Computed values

compound & space group & case & method & d(H–In) at the defect (64-atom host supercell, 1 k-point) [Å] \\
\hline
zinc-blende InP & F-43m & Se on P's site next to interstitial H, charge 0, C3v symmetry & RPBE at r2SCAN's lattice & 1.903 \\